Simulation summary

Q: What does r²SCAN give for a C–Sn defect pair (CAs–SnGa) in ZB GaAs (charge 0, atom: As with 3 Ga at 2.46 to 2.48 Å and 1 Sn at 2.64 Å, 2.6 Å from the defect)?
A: The ground-state Bader charge of As is -0.68 e and the shift in the QTAIM atomic charge of As from its value in the defect-free crystal is -0.01 e.